Computed values

GGA-PBE run on Rb₂HfO₃ (P6₃/mcm, #193) finished: ΔE_f = -2.28 eV per atom